First-principles data

With ωB97X-D3(BJ), we obtain for gaseous TMCTS⁺ (doublet, cation of: 2,4,6,8-tetramethylcyclotetrasiloxane) a shortest Si-O bond length of 1.572 Å and a longest Si-O bond length of 1.698 Å.
Calculations on As on P's site at the In core of the 90° Shockley partial in InP in F-43m (Burgers vector 1/6⟨112⟩, line along ⟨110⟩, glide plane (111), core structure: glide set, with the double-period reconstruction, one defect per 16.7 Å of line) with HSE06 on r2SCAN geometries (remark: the same calculation in r2SCAN missed its lab check in Si) yield a binding energy to the dislocation (positive if they attract, Fermi level 0.82 eV above the valence band) of 0.18 eV and a binding energy to the dislocation (positive if they attract, Fermi level 1.35 eV above the valence band) of 0.18 eV.
With r²SCAN, we obtain for a Ga atom (with a share of the trapped electrons; neighbours O at 1.90, 1.91 and 1.93 Å; nearest metal Zn at 2.38 Å; 2.76 Å from the defect) at interstitial H (charge -1; as a hydroxyl; nearest metals Zn at 2.5 Å, Ga at 2.7 Å, Ga at 2.8 Å, Zn at 2.8 Å and In at 2.9 Å) in amorphous InGaZnO4 (cooled at 3 K/ps) (remark: not checked against measurements; a learned potential made the glass; metals trap two of the electrons, and in HSE06 such forms are almost never as stable as charge +1; without the cell's charged background, about 0.2 eV higher per unit of positive charge; with the core hole its sign may differ) an initial-state Ga 1s binding-energy shift (relative to its element's mean in the defect-free film) of -0.15 eV and an initial-state Ga 1s binding-energy shift (relative to the same atom without the defect) of 0.18 eV.
Calculations on the etch step CH3Cl(g) → CH3 (on 1 Si) + Cl (on 1 Si) (CH3Cl breaking its C-Cl bond) on CoSi2(111) (clean, Si-Co-Si termination) (1.10 nm² surface cell) with rev-vdW-DF2//r2SCAN+rVV10 (remark: not checked against measurements; a structure isn't fully relaxed; its electronic state is in doubt) yield an activation barrier (from the adsorbed state) of 0.90 eV, a transition-state energy (relative to the separated reactants) of 0.66 eV, a reverse barrier of 2.39 eV and an overall barrier (largest rise from any state to a later one) of 0.90 eV.
With ωB97M-V/SMD//B3LYP-D4, we obtain for the aqueous cleavage of the Si-O bond of Si(OH)3-OAs(OH)2 (a cluster model of arsenic-doped oxide) by water (helped by H3PO4) (3 further explicit waters, etchant at 1 mol/L, associative path) (remark: this method missed its lab check) a Gibbs energy barrier at 25 °C (largest rise from the reactants or any minimum reached first) of 73.6 kJ/mol, a log10 of the Eyring rate per bond in s⁻¹ (25 °C, 1 mol/L of etchant) of -0.1 and a log10 of the second-order Eyring rate constant per bond in L mol⁻¹ s⁻¹ (25 °C, dilute limit) of -0.1.
With PBEsol on r2SCAN geometries, we obtain for manganese replacing cadmium at the intrinsic stacking fault on the (111) plane in CdTe in F-43m (net charge 0 e) (remark: not checked against measurements) a segregation energy (on the site nearest the fault plane, negative if bound) of -0.001 eV.
With one-shot HSE06 on r2SCAN+rVV10 orbitals and geometries, we obtain for a free-standing (001) film of 6 cation layers cut from tetragonal (P42/nmc) ZrO2 (indexed on a 3.6 × 3.6 × 5.2 Å cell, with 1 × (O replaced by 2 F) on each face per 26 Å² cell) (remark: not checked against measurements; the film left that phase as it relaxed, and what it became depends on the search; the k-mesh can miss a band edge) an ionisation energy (mean of both faces) of 9.06 eV, an electron affinity (mean of both faces) of 3.25 eV and a calculated band gap (counting any surface states) of 5.8 eV.
Calculations on the etch step (*Si)SiF3 + HF(g) + HF(g) → *SiH + HF(g) + SiF4(g) (HF breaking the last Si-Si back bond, with a second HF as the proton's relay; once the site has reacted with 2 HF) on Si(111), with one H on each top Si atom (1.15 nm² cell) with r2SCAN+rVV10 (remark: not checked against measurements) yield a co-adsorption energy of both molecules before reaction (negative if bound) of -0.67 eV, a reaction energy (from the separated reactants to the separated products) of -1.73 eV, a reaction energy (from the separated reactants to the adsorbed products, before desorption) of -2.29 eV and a desorption energy of both gaseous products of 0.56 eV.
Calculations on an I atom (bonded to Hf, and to 2 Ru of the surface; one of 2 alike) of intact adsorbed HfI4 on pristine RuAl (110) facet (adsorbed at a surface density of 1.00 × 10¹⁴ per cm²) with r2SCAN on r2SCAN+rVV10 geometries (remark: partly dissociated, with a bond stretched by over 18%) yield a Bader charge of I (ground state) of -0.43 e, a Bader charge of I (with the core hole, counting its charge) of -0.04 e and an adsorbate's gain of Bader electrons with the core hole (which overstates the charge transfer) of 0.76.
Calculations on Cu at the Σ7 (321)[-111] symmetric tilt grain boundary in fcc Al (one solute atom per 1.19 nm²) with PBEsol (remark: only its sign in r2SCAN was checked against measurements) yield a Rice-Wang change in the work of separation per solute atom (negative if embrittling) (solute at its most stable site on either fracture surface) of 0.29 eV.
With r2SCAN with a full core hole, we obtain for an O atom (neighbours In at 2.13 Å (which has 6 O), In at 2.20 Å (6 O), In at 2.25 Å (6 O), In at 2.30 Å (6 O)) in amorphous In-Ga-Zn oxide (In:Ga:Zn = 5:1:6) (defect-free, quenched sample 3, rearranged to a lower form, 1 eV broadening, energy scale calibrated to ZnO's measured peak) (remark: such values missed their lab check; a learned potential made the glass) an onset of the O K-edge absorption (where the cross-section reaches 0.25 Mb) of 531.62 eV, a centroid of the O K-edge absorption (over 528 to 548 eV) of 537.89 eV, a peak energy of the O K-edge absorption (1st of 3 peaks) of 533.1 eV, a peak energy of the O K-edge absorption (2nd of 3 peaks) of 535.6 eV and a peak energy of the O K-edge absorption (3rd of 3 peaks) of 537.8 eV.
With r2SCAN + SOC + Boltzmann transport with a constant mean free path, we obtain for YMgAg in P-62m (r2SCAN structure) (remark: the same calculation in r2SCAN missed its lab check; so anisotropic that a polycrystal's value can lie far from the mean) an apparent carrier density from the size of the mean Hall coefficient at 295 K of 2.21 ×10²² cm⁻³ and a Hall mobility at 295 K per nm of mean free path of 1.89 cm²/(V s).
With rev-vdW-DF2 with spin-orbit coupling, we obtain for a stack of α-In2Se3-type In2S3 (fourfold side up), α-In2Se3-type In2S3 (fourfold side up) and α-In2Se3-type In2S3 (fourfold side down) (bottom to top) in AcBbA BaCcB CaAbC stacking (site letters run upward through the stack, cations lowercase and anions uppercase) (remark: not checked against measurements; rough, as the gap is nearly or fully closed) a share of the conduction band minimum on layer 2 from the bottom of 5 % and a share of the conduction band minimum on layer 3 from the bottom of 5 %.
With rev-vdW-DF2, we obtain for ZnEt2 adsorbed on W(110), with half a layer of O in threefold hollows (2×1) (coverage 0.88 per nm², intact) (remark: at best metastable, as a reacted form is lower in r2SCAN+rVV10) a shortest bond from adsorbate Zn to surface W of 2.72 Å.
With B3LYP-D4/C-PCM, we obtain for the first Si-O hydrolysis transition state (SiO2 cluster model Si(OH)2F-OSi(OH)3, aqueous) (3 further explicit waters, in pure water, associative path; at this point: Si-O forms) a Si-O distance (bond to the leaving group) of 1.622 Å, a magnitude of the imaginary frequency of 156 cm-1, a Si-O distance (forming bond) of 2.248 Å and an angle between the forming bond and the bond to the leaving group of 83 degrees.
Calculations on the boron interstitial in o-HfO2 in Pca2_1 (optimal growth conditions for doping, B at -0.17 eV on a chemical-potential scale where the pure element is 0) with r2SCAN with HSE06 band edges (remark: a lower state may be missing; not checked against measurements) yield a formation energy with Fermi level at valence band top (charge +3) of -7.67 eV, a formation energy with Fermi level at valence band top (charge +2) of -3.31 eV, a formation energy with Fermi level at valence band top (charge +1) of 0.48 eV, a formation energy with Fermi level at valence band top (charge 0) of 4.85 eV, a formation energy with Fermi level at valence band top (charge -1) of 8.95 eV and a formation energy with Fermi level in mid gap of 1.45 eV.
With harmonic transition-state theory on optB88-vdW//rev-vdW-DF2, we obtain for the reaction Pt(MeCp)(CH3)3* → Pt(MeCp)(CH2)(CH3)2* + H* on Pt(111) (remark: the same calculation in rev-vdW-DF2 missed its lab check on barriers) a log10 of the forward rate constant in s⁻¹ (200 °C) of 4.4, a log10 of the forward rate constant in s⁻¹ (300 °C) of 5.9, a log10 of the forward rate constant in s⁻¹ (400 °C) of 6.9, a log10 of the backward rate constant in s⁻¹ (300 °C, per site at unit coverages) of -5.3 and a log10 of the reaction probability per collision from the gas (300 °C) of -0.3.
Calculations on the step in which adsorbed C2H5 and adsorbed O react to give adsorbed CH3CH and adsorbed OH on Ru(10-11) with rev-vdW-DF2 yield a C-H distance in the transition state (breaking bond) of 1.45 Å, a H-O distance in the transition state (forming bond) of 1.38 Å, a magnitude of the transition state's imaginary frequency (rigid slab) of 1458 cm-1, a net Bader charge on the adsorbate in the transition state of -0.99 e and a zero-point correction to the forward barrier of -0.17 eV.
Calculations on an O atom (neighbours In at 2.11 Å (which has 5 O), In at 2.11 Å (5 O), In at 2.15 Å (5 O), In at 2.30 Å (5 O)) in amorphous-phase In2O3 (defect-free quenched configuration #3) with HSE06 ΔSCF on r2SCAN geometries (remark: not checked against measurements; a learned potential made the glass) yield a core-level O 1s binding-energy shift (relative to its element's mean in the defect-free film) of 0.75 eV.
With RPBE//r2SCAN+rVV10, we obtain for the reaction N-H* + ZrCp(NMe2)3 → N-Zr(C5H5)(NMe2)2* + HNMe2 (first ligand exchange) on β-Si3N4(0001) with 6.0 surface NH2 and 6.0 surface NH species per square nanometre (1.50 nm² surface cell) (remark: not checked against measurements) an adsorption energy before reaction (negative if bound) of 0.51 eV, a reaction energy (from the separated reactants to the separated products) of 0.65 eV, a reaction energy (from the separated reactants to the separated products, at the best site found) of 0.66 eV and a reaction energy (from the separated reactants to the adsorbed products, before desorption) of 2.33 eV.
With PBEsol ΔSCF on HSE06 geometries, we obtain for an O atom (bonded to 2 Si at 1.64 Å with an angle of 129°; 3.0 Å from the defect's centre; 1.5 Å into the amorphous SiO2 from the Si/SiO2 interface at the channel's upper face) at a Si dangling bond (backed by three Si, a centre of the Pb family) (charge 0; spin moment 1 μB; 0.9 Å into the Si from the Si/SiO2 interface at the channel's upper face) in a stack of Si(110)/SiO2/HfO2 stack (remark: atoms' shifts narrowly missed their lab check; one small model of the interface) an initial-state part of the O 1s shift (relative to the mean line inside the amorphous SiO2 on the channel's upper face without the defect) of -0.08 eV and a final-state (screening) part of the O 1s shift (relative to the mean line inside the amorphous SiO2 on the channel's upper face without the defect) of -0.39 eV.
Calculations on Ni_i at the 30° Si-core Shockley partial in the basal plane of SiC in P6_3mc (4H polytype, Burgers vector 1/3⟨1-100⟩, line along ⟨11-20⟩, glide plane (0001), core structure: glide set, with its core atoms paired along the line, one defect per 12.3 Å of line) with r²SCAN yield a distance from Ni to its nearest atom (at the core, charge +1) of 2.05 Å, a Löwdin charge of Ni (at the core, charge +1) of 0.82 e, a Hirshfeld moment of Ni (at the core, charge +1) of 0.73 μB, a distance of its best site from the core's centre (charge +1) of 0.6 Å and an excess Voronoi volume of its best site in the clean core (charge +1) of 6.2 %.
With LDA on r2SCAN+rVV10 geometries, we obtain for a polar o-phase (Pca21) Hf0.5Zr0.5O2 (001) layer between two grounded Ta (001) contacts (8 cation layers, ordered cation arrangement, mismatch taken up by straining the bcc Ta, abrupt interfaces, no domain walls, P = 0 taken at cubic fluorite) (remark: the same calculation in r2SCAN+rVV10 missed its lab check; includes any change in the interface's bonding) a change in the electron barrier on polarization switching (pointing away from the electrode minus toward it) of 0.30 eV.
Calculations on [TaCl2(OH)4]⁻(aq) (geometry: octahedral, multiplicity: 1) with ωB97M-V/SMD//B3LYP-D4 with no outer waters yield an intrinsic atomic orbital charge on Ta of 1.82 e, a mean intrinsic atomic orbital charge per Cl ligand of -0.61 e, a mean intrinsic atomic orbital charge per hydroxide ligand of -0.40 e and an intrinsic atomic orbital charge on the most positive H of 0.413 e.